{"compound": "interstitial hydrogen near the interface between amorphous Al2O3 and the underlying amorphous In3GaZn2O8", "system": "5.3 Å inside a-In3GaZn2O8 from interface 1, coordinated by 1 O (q = +1) or by 1 In and 1 Zn (q = -1), EF = EV of a-In3GaZn2O8, H2 molecule reference", "method": "r2SCAN", "remark": "one site in one model; not checked against measurements", "E_f (q = +1) [eV]": -2.62, "E_f (q = -1) [eV]": 2.45}
{"compound": "aqueous conversion of [CoF(OH)(H2O)4] (octahedral, quartet) to [CoF(OH)(H2O)2] (tetrahedral, quartet)", "system": "balanced with H2O(l)", "method": "ωB97M-V/SMD//B3LYP-D4 with no outer waters", "remark": "not checked against measurements", "change in standard Gibbs free energy at 25 °C [kJ/mol]": -3.4}
{"compound": "gas-phase reaction Ag(OMe) → Ag + OMe", "method": "PBE0-D3(BJ)", "Ag-O bond distance to the departing ligand in the reactant complex [Å]": 2.019, "cumulative Wiberg-Mayer bond order of the leaving ligand to the remaining fragment": 0.66, "compliance-based force constant of the bond that breaks [N/m]": 203, "total Bader charge of the departing ligand in the reactant complex [e]": -0.56, "bond snapping energy (electronic, unrelaxed fragments) [kJ/mol]": 161}
{"compound": "otherwise H-covered Si(001)-2×1", "system": "reaction B2H6(g) → BH3* + BH3(g) (dissociative adsorption) at the two atoms of one dimer (bare Ge and bare Ge), 2.36 nm² cell", "method": "rev-vdW-DF2//r2SCAN+rVV10", "remark": "r2SCAN+rVV10 missed its lab check on barriers; the products lie above the transition state; the saddle covers only part of the step", "energy barrier measured from the adsorbed state [eV]": 0.53, "relative energy of the transition state (zero = separated reactants) [eV]": 0.19, "ΔE‡_overall, largest rise from any state to a subsequent one, desorption step included [eV]": 1.01}
{"compound": "cation-deficient wurtzite Zn0.67Mg0.33O with 6.25% of cation sites vacant to compensate Ga on 12.5% of cation sites", "system": "fully relaxed, one Zn23Mg16Ga6O48 SQS, uniform switching through the layered hexagonal (P6_3/mmc) structure", "method": "r2SCAN+rVV10", "c-axis spontaneous polarization, half the polarization change on switching [μC cm⁻²]": 73.4, "average anion displacement during polarization switching, measured against the cations [Å]": 1.062, "effective charge of an anion over its travel [e]": -2.00}
{"compound": "bare bixbyite In2O3(111)", "system": "reaction Hf(NMe2)4 → Hf(NMe2)3* + NMe2* (dissociative adsorption), surface supercell of 1.78 nm²", "method": "rev-vdW-DF2//r2SCAN+rVV10", "remark": "not checked against measurements; charge probably enters the slab's conduction band, so it's sensitive to the k-mesh and method", "product energy referenced to the separated reactants [eV]": -2.85, "energy of the product at the best site found, relative to the separated reactants [eV]": -3.08}
{"compound": "amorphous Ga-Zn mixed oxide with a molar Ga-to-Zn ratio of 1:1", "system": "Zn atom (bonded to 4 O; 3.60 Å from the defect) at an O vacancy holding one H (charge -1; as H on metal; the missing O was bonded to 2 Ga and 2 Zn; nearest metals Ga at 1.5 Å, Ga at 1.6 Å, Zn at 1.9 Å, Zn at 2.4 Å and Zn at 2.9 Å)", "method": "r2SCAN", "remark": "not checked against measurements; a learned potential made the glass; metals trap two of the electrons, and in HSE06 such forms are almost never as stable as charge +1; without the cell's charged background, about 0.2 eV higher per unit of positive charge; with the core hole its sign may differ", "ΔEB(Zn 1s, initial state) with respect to the pristine-film Zn average [eV]": 0.00, "change in the atom's initial-state Zn 1s binding energy on introducing the defect [eV]": 0.01}
{"compound": "O2/MgO(100) adsorption system with a bare substrate", "system": "associative (non-dissociative) adsorption at 0.71 nm⁻²", "method": "HSE06-D3//r2SCAN+rVV10", "remark": "not checked against measurements", "binding energy to the surface (negative if bound) [eV]": -0.13}
{"compound": "Si(111) with a full layer of H, one on each top Si atom", "system": "etch step (*Si)SiF3 → *SiF + SiF2(g) (SiF2 leaving; once the site has reacted with 2 HF), cell area 1.15 nm²", "method": "HSE06-D3(BJ)//r2SCAN+rVV10", "remark": "not checked against measurements", "ΔE to the adsorbed final state, prior to desorption [eV]": 1.71}
{"compound": "amorphous Ta3N5", "system": "reaction Ta-N + H2O → Ta-OH + H-N of one molecule with one Ta-N bond, at one 2.09 Å bond picked as typical, with the attacked Ta bonded to 5 N, and the leaving N to 4 Ta at angles of 97°, 99° and 148° to the bond", "method": "rev-vdW-DF2 on r2SCAN+rVV10 geometries", "remark": "not checked against measurements; a learned potential made the glass; other bonds change too; the search is unsure in glasses with a metal", "initial-state energy (molecule next to the bond) referenced to the free gas and the bare glass [eV]": -0.48}
{"compound": "C14 Laves phase Li2Ca", "system": "r2SCAN-relaxed structure", "method": "PBEsol + Boltzmann transport with a constant mean free path", "remark": "not checked against measurements", "orbital MR (B ⊥ I, Bλ = 100 T nm, three-axis average) [%]": 7.4, "orbital MR (B ⊥ I, Bλ = 1000 T nm, three-axis average) [%]": 110, "orbital Δρ∥/ρ0 averaged over three axes at Bℓ = 100 T·nm [%]": 3.7, "orbital Δρ∥/ρ0 averaged over three axes at Bℓ = 1000 T·nm [%]": 40}
{"compound": "(Ca, Zr)-codoped w-GaN with Ca on 8.33% and Zr on 8.33% of cation sites", "system": "(0001) film, -2% epitaxial strain, one Ga40Ca4Zr4N48 SQS supercell", "method": "LDA", "remark": "not checked against measurements", "piezoelectric coupling coefficient kt^2 [%]": 1.7}